First-principles data

PBE+D3(BJ) predicts that a sheet of SnO (Pmn21) (4 layers) has an energy of cleavage of 0.42 J m-2.
PBE+D3(BJ) gives a two-dimensional structure of 3R-Nb2CS2 (number of layers: 1) an energy of cleavage of 0.60 J m-2.
PET-OMat-S+D3(BJ) (machine-learned potential) predicts that a sheet of Bi4SSe5 (Pm) (1 layer) has an energy of cleavage of 0.35 J m-2.
PET-OMAD-S+D3(BJ) (machine-learned potential) predicts that a two-dimensional structure of Al2SeS (P-3m1) (3L) has an energy of cleavage of 0.44 J m-2.
DFT-LDA gives a two-dimensional structure of 1T-SnSe2 (2L) an energy of cleavage of 0.21 J m-2.
PET-OMat-S+D3(BJ) (machine-learned potential) predicts that a sheet of SnPtS2Se2 (Pm) (3 layers) has an energy of cleavage of 0.51 J m-2.
PET-MAD-S 1.6+D3(BJ) (machine-learned potential) gives a two-dimensional structure of Sb2Se2Te (R3m) (2L) an energy of cleavage of 0.38 J m-2.
MACE-MPA-0+D3(BJ) (machine-learned potential) predicts that a two-dimensional structure of Hf4S3Se5 (Cm) (2L) has an energy of cleavage of 0.46 J m-2.